r2SCAN+rVV10 run on As₂Cs₄MnS₈ (P1̄), (010) face, top layer Cs, then S finished: surface energy = 0.39 J/m2
hybrid DFT (HSE06) run on wurtzite ZnO (P63mc), vacancy of O next to a vacancy of Zn (remark: at or just beyond a band edge in HSE06) finished: (2-/0) CTL above the VBM = 2.60 eV, (2-/0) CTL below the CBM = -0.07 eV
r2SCAN with HSE06 band edges run on As₄La₂O₉ (P1̄), v_O defect, 2i position, fractional coordinates 0.15, 0.6, 0.64 (remark: further charges may be stable) finished: no. of unpaired e⁻ (charge +2) = 0.00, no. of unpaired e⁻ (charge 0) = 0.00, no. of unpaired e⁻ (charge -1) = 1, no. of unpaired e⁻ (charge -2) = 0.00
r2SCAN+rVV10 run on AgSeO3 (C2/m) finished: bulk layer spacing d = 6.40 angstrom, minimum interatomic separation between neighbouring layers = 3.06 angstrom
DFT (r2SCAN) run on TaFe2 (P63/mmc), (10-10) surface, ending in half a plane of Fe over 2 Fe and Ta2Fe finished: work function = 4.24 eV
DFT (r2SCAN) run on Al₂AsP (I4̄2d), (001) face, top layer a half layer of Al, then AsP finished: bulk CBM minus lowest unoccupied surface-state energy = 0.45 eV, direction-averaged surface stress (tensile positive) = -0.2 N/m
DFT (r2SCAN) run on B₁₂BaH₁₂ (P31c), (101̄0) face, top layer H (out of BH₂), then a half layer of H, BH (out of BH₂) and BH finished: occupied surface-state level above the bulk VBM = 0.49 eV, bulk CBM minus lowest unoccupied surface-state energy = 0.40 eV, direction-averaged surface stress (tensile positive) = 0.1 N/m
PBE0 run on hexagonal La₂O₃, (Zr_La–N_O) defect complex (remark: the host may rearrange around N_O(+2)) finished: Eb (energy cost of separating the pair) for N_O[2+] + Zr_La[+] ⇌ (N_O–Zr_La)[3+] = 0.58 eV
RPA+ on HSE06's orbitals run on bixbyite In₂O₃, Wᵢ migration, net charge +4 (remark: In r2SCAN a form with the displaced host atom further from the guest, or the host further rearranged, lies up to 1.2 eV below the lowest compact form; If the spin changes on the way, to 2 unpaired electrons, the barrier in r2SCAN could be as low as 1.58 eV; If the spin changes on the way, to 2 unpaired electrons, the barrier in HSE06 could be as low as 1.50 eV; this method missed its lab check) finished: activation energy for 3D migration = 1.96 eV
hybrid DFT (HSE06) run on sapphire (Al₂O₃), (v_O–F_O) defect complex finished: total magnetisation (charge state +3) = 0 Bohr magnetons, total magnetisation (charge state +2) = 1 Bohr magnetons, total magnetisation (charge state +1) = 0 Bohr magnetons, total magnetisation (charge state 0) = 1 Bohr magnetons, total magnetisation (charge state -1) = 0 Bohr magnetons
hybrid DFT (HSE06) run on baddeleyite-type HfO₂, (Fᵢ–La_Hf) defect complex (remark: the host may rearrange around La_Hf–F_i(0); the host may rearrange around F_i(0); F_i can rearrange into a lower defect) finished: Eb (energy cost of separating the pair) for neutral defects = 2.40 eV
r2SCAN+rVV10 with HSE06 band edges run on Ba₂S₄Ti (P2₁/m), N_S defect, Wyck. 4f, x/a = -0.01, y/b = 0.01, z/c = 0.72 finished: zero-phonon transition energy for electron capture by the q = 0 defect = 2.40 eV, E_rel (e⁻ capture at q = 0) = 0.74 eV, ⟨ħω⟩ (e⁻ capture, initial q = 0) = 41 meV, classical barrier height Eb for radiationless electron capture at defect charge 0 = 0.93 eV, PL peak position for radiative electron capture by the 0 charge state = 1.66 eV, spectral width of the emission at T = 300 K (e⁻ capture, initial q = 0) = 0.51 eV